First-principles data

compound  space group  system  method  remark  magnetic moment per atom [μB/atom]  experimental value
FePb  P6/mmm  -  LDA  -  1.01  -
B2 FeCo  #221  -  LDA  -  2.15  saturation moment per atom 2.42 μB (ordered alloy)
PtFe4Ni3  C2  +4.5% uniaxial strain along [100]  PBEsol  -  1.59  -
BaFeSeO6  C2  spins up-down-up-down  PBE0  -  0.00  -
Zn2CoMn  #123  -  PBEsol  -  1.07  -
Au3CuNi2Pt6Rh4  #1  -  PBEsol  doubtful  0.17  -
AlTi3Ag3Co  #21  -  r²SCAN  -  0.42  -
FePd3  I4/mmm  -  HSEsol  -  1.06  FePd3 (phase not stated): saturation moment per atom 1.09 μB (atomically ordered, extrapolated to 0 K and infinite field, magnetic induction)
CuZn5SiO8  #71  -  r2SCAN+D3(BJ)  -  0.07  -
NiPtFe4  #65  +0.8% (001) biaxial strain  MVS  -  2.09  -
PdCoFe10  #12  -  PBEsol  -  2.26  -
Pb5CoGd  #123  +1% (001) biaxial strain  r²SCAN  -  1.20  -
Ni3PtCo2Fe4  #38  at 3 GPa  PBEsol  -  1.55  -
RuCo3Pt2Ni2  P-4m2  at 4 GPa  LDA  -  0.64  -
PtCo3  Pm-3m  -  r²SCAN  -  1.56  -
Ga4CoMn3Y2  #115  at the lattice parameters of Y2Mn3CoSi4  PBEsol  -  0.65  -
CaMn2Sb2  P-3m1  on the lattice of CaMn2Bi2  PBEsol  -  1.69  -
Ni2MnCo7  #156  -  r²SCAN  -  1.74  -
UNi2Si2  P4/nmm  -  r²SCAN  -  0.43  -
NiK4O4  #12  FM spin arrangement  rev-vdW-DF2  -  0.22  -
Co4NiVS8  R3m  +2% biaxial strain in the (0001) plane  r2SCAN+rVV10  -  0.21  -
MoAg2Br6  #148  under uniaxial strain of +0.5% in the [11-20] direction  HSE06  -  0.22  -
BiIn3Au2Co10  #47  -  r²SCAN  -  1.07  -
Pd9CrSc2  #123  -  PBEsol+SOC  -  0.18  -